First-principles data

1. CaMnReO$_{8}$ (space group Cm, monoclinic): GAM (remark: doubtful: it includes the strain energy of another functional's geometry) formation energy referenced to the P-3m1 phases of CaMn$_{2}$O$_{8}$ and CaRe$_{2}$O$_{8}$ -0.031 meV per atom